First-principles data

m-HfO2, interstitial fluorine (F_i), 1E20 defects/cc, defect charge -1, free-carrier scattering off
functional: HSE06 (partly with r2SCAN force constants) + T-matrix and Boltzmann transport
remark: the same calculation in r2SCAN missed its lab check on dopants that give free carriers; the defect's scattering is probably a little low; the host's anharmonic force constants fit less well than usual
mean defect scattering rate of 1.5 THz phonons: 9.6 ns⁻¹
mean defect scattering rate of 2 THz phonons: 53 ns⁻¹
mean defect scattering rate of 3 THz phonons: 55 ns⁻¹
mean defect scattering rate of 4 THz phonons: 56 ns⁻¹
mean defect scattering rate of 6 THz phonons: 90 ns⁻¹
mean defect scattering rate of 8 THz phonons: 98 ns⁻¹

amorphous phase of In-Ga-Zn-O with 2:3:1 cation stoichiometry, Ga atom (with a share of the trapped electrons; neighbours O at 1.90, 1.94 and 1.96 Å; nearest metal In at 2.65 Å; 4.07 Å from the defect) at interstitial H (charge -1; as a hydroxyl; nearest metals Ga at 2.3 Å, Ga at 2.4 Å, In at 2.7 Å, In at 2.8 Å and In at 3.0 Å)
functional: r²SCAN
remark: such values missed their lab check; a learned potential made the glass; metals trap two of the electrons, and in HSE06 such forms are almost never as stable as charge +1; includes a lasting rearrangement of the glass
⁷¹Ga QCC (C_Q): -31.8 MHz
η (EFG): 0.60

unsupported (10-10) slab of corundum-type α-Ga2O3 (space group R-3c) containing 9 cation layers, hkl relative to a 5.0 Å × 5.0 Å × 13.4 Å cell, unpassivated
functional: LDA on r2SCAN+rVV10 geometries
remark: not checked against measurements
surface energy per unit area (mean of both faces): 1.88 J/m^2
E_rel (ref. bulk β, C2/m): 431.6 meV per cation
relative energy of the source crystal with respect to bulk monoclinic β (C2/m): -6.1 meV per cation
magnitude of the vacuum-level step across the film: 0.02 eV

(110)-oriented aluminum with 6.7 × 10¹⁴ chlorine atoms/cm² added to its bare surface, recoil ejection of Cl from the surface, PKA: outermost Cl with 1 Cl–Al bond to the surface, direction: outward normal, cell: 0.90 nm², temperature: 0 K
functional: r2SCAN molecular dynamics
remark: not checked against measurements
outward kinetic energy of escaped chlorine (estimated, 4.793 eV recoil): 0.01 eV
outward kinetic energy of escaped chlorine (estimated, 5.493 eV recoil): 1.05 eV

amorphous Si2N2O terminated with 1.7 NH2, 3.4 OH and 3.4 NH per nm², Al atom (bonded to 3 C, and to O of the surface) of intact adsorbed AlMe3, coverage = 0.85/nm2
functional: r2SCAN on r2SCAN+rVV10 geometries
remark: one small patch, and a learned potential made the glass; the surface is metastable, as it has a lower form
Bader effective charge of aluminum in the ground state: 2.32 e
final-state Bader charge of Al, including the core-hole charge: 2.43 e
Bader electron gain ΔN of the adsorbate in response to core ionization (overestimates the transferred charge): 0.15

bare cubic TaN(100), distorted, surface N atom (bonded to 5 Ta, and to Mo of the adsorbate; 0.6 Å below the adsorbate-free surface's top heavy atom) beside the adsorbed product of the step MoO2Cl2 → MoO2Cl* + Cl*, coverage 0.65 per nm²
functional: r2SCAN+rVV10
remark: the thin slab distorts; the surface is metastable, as it has a lower form; the program warned about the relaxation's electronic state; the product may have lower forms
shortest N–Ta bond: 2.16 Å
d_max(N–Ta): 2.33 Å
surface–adsorbate N–Mo bond length: 2.26 Å

amorphous phase of In-Ga-Zn-O with 1:1:2 cation stoichiometry, Zn atom (bonded to 4 O; 2.34 Å from the defect) at interstitial H (charge -1; as H on metal; nearest metals Ga at 1.7 Å, Zn at 1.8 Å, Zn at 2.3 Å, Ga at 2.4 Å and Ga at 3.5 Å)
functional: LAK on r2SCAN geometries
remark: such values missed their lab check; a learned potential made the glass; usually not the lowest form at this charge
QCC C_Q for Zn-67: -17.5 MHz

low-cristobalite SiO2(101) (single-silanol coverage: 4.9 nm⁻²), band of the Si-O stretch of O bonded to Hf and Si (mixed with the Hf-O stretch of O bonded to Hf and Si; one mode per cell) at the reacting site after the step O-H* + HfCp(NMe2)3 → O-Hf(C5H5)(NMe2)2* + HNMe2, 1.6 nm² per periodic cell
functional: rev-vdW-DF2
remark: such values missed their lab check in r2SCAN+rVV10; the product may have lower forms
ω_harm: 1023 cm-1

O diffusion along the coincidence interface of Cu(001) with TiN(001), coincidence-site match of 13:9 surface cells, θ = 33.7°, TiN strain 1.5%, 1.5%
functional: RPBE
remark: the same calculation in r2SCAN missed its lab check; an idealized interface
[110] diffusion activation energy, migration plus any defect formation: 0.90 eV
[-110] diffusion activation energy, migration plus any defect formation: 0.90 eV
minimum activation energy over directions, referenced to bulk diffusion: 0.44 eV
lowest grain-boundary diffusion activation energy relative to bulk, including the segregation energy: -1.50 eV

gaseous Sc(SMe)3, name: tris(methanethiolato)scandium
functional: G0W0@ωB97X-D3(BJ)//ωB97X-D3(BJ)
remark: not checked against measurements
binding energy of the occupied level numbered 7 from the HOMO, degenerate sets counted once: 14.9 eV
binding energy of the occupied level numbered 8 from the HOMO, degenerate sets counted once: 15.2 eV
binding energy of the occupied level numbered 9 from the HOMO, degenerate sets counted once: 15.6 eV
binding energy of the occupied level numbered 10 from the HOMO, degenerate sets counted once: 19.7 eV
binding energy of the occupied level numbered 11 from the HOMO, degenerate sets counted once: 20.1 eV
binding energy of the occupied level numbered 12 from the HOMO, degenerate sets counted once: 23.9 eV

aqueous oxidation of the Ge-Ge bond of Ge(OH)2-Ge on an edge of a ten-atom cage cut from germanium and capped with H, as on a (100) face (a cluster model of germanium) by peracetic acid, reactants plus 3 explicit H2O, etchant conc. 1 M, multistep oxidative route
functional: r2SCAN-D4/SMD//B3LYP-D4
remark: this method missed its lab check
G_rel of the product complex (25 °C, reference: infinitely separated reactants): -350.8 kJ mol⁻¹

otherwise H-passivated Si(001)-(2 × 1) surface, reaction Si(SiH3)4(g) → Si(SiH3)3* + SiH3* (dissociative adsorption) at the two atoms of one dimer (bare Si and bare Si), A_cell = 2.36 nm²
functional: transition-state theory on HSE06-D3(BJ)//r2SCAN+rVV10 with a ωB97M-V cluster correction
remark: r2SCAN+rVV10 missed its lab check on barriers
log10 of the first-order rate constant in s⁻¹ for barrier crossing from the adsorbed state at 400 °C: 6.1
log10 of the first-order rate constant in s⁻¹ for barrier crossing from the adsorbed state at 600 °C: 7.5
log10 of the first-order rate constant in s⁻¹ for barrier crossing from the adsorbed state at 800 °C: 8.4
log10 of the first-order rate constant in s⁻¹ for barrier crossing from the adsorbed state at 1000 °C: 9.0

amorphous In-Ga-Zn oxide (In:Ga:Zn = 1:2:1), O atom (bonded to 1 In and 2 Ga; 2.78 Å from the defect) at an O vacancy (charge +2; the missing O was bonded to 2 Ga and 1 Zn; nearest metals Zn at 2.1 Å, Ga at 2.3 Å, Ga at 2.9 Å, Ga at 3.0 Å and Zn at 3.7 Å)
functional: r²SCAN
remark: not checked against measurements; a learned potential made the glass; without the cell's charged background, about 0.2 eV higher per unit of positive charge; with the core hole its sign may differ
ΔEB(O 1s, initial state) with respect to the pristine-film O average: 0.17 eV
initial-state oxygen 1s core-electron binding energy minus that of the same atom without the defect: 0.03 eV

gaseous TaO2F, name: fluorodioxotantalum
functional: binary-encounter-Bethe (BEB) theory on G0W0 levels//ωB97X-D3(BJ)
remark: not checked against measurements
total cross section for ionization by electron impact at 12 eV: 0.0787 Å²
total cross section for ionization by electron impact at 15 eV: 0.924 Å²
total cross section for ionization by electron impact at 20 eV: 2.76 Å²
total cross section for ionization by electron impact at 30 eV: 5.37 Å²
total cross section for ionization by electron impact at 50 eV: 7.83 Å²
total cross section for ionization by electron impact at 70 eV: 8.73 Å²

SiH3SiH2SiH2 adsorbed on Co/Si-terminated CoSi(100) precovered with 0.6 iPr-dad per nm², 1.56 nm² cell, iPr-dad: 1,4-diisopropyl-1,4-diazabutadiene
functional: rev-vdW-DF2
remark: an adsorbed state may be short-lived
d_min(Si–Co), adsorbate Si to surface Co: 2.26 Å
shortest Si-Si bond length at the adsorbate/surface interface: 2.44 Å
d_min(H–Co), adsorbate H to surface Co: 1.53 Å
d_max(Si-H) within the adsorbate: 1.83 Å
maximum Si-Si bond length within the adsorbate: 2.65 Å

SiHCl3* → SiCl3* + H* on I-precovered, Si-terminated TaSi2(10-12) (6.5 I/nm²), slab cell with a surface area of 1.53 nm²
functional: optB88-vdW//rev-vdW-DF2
remark: the same calculation in rev-vdW-DF2 missed its lab check on clean surfaces' barriers; the barrier may be too high, as the path starts above the reactants' lowest state; the surface itself rearranges; the layer rearranges into a higher form than its reference, and a lower one may exist; the search may have missed a lower arrangement of the layer
transition-state level on the energy profile, with the gas-phase reactant as zero: 2.69 eV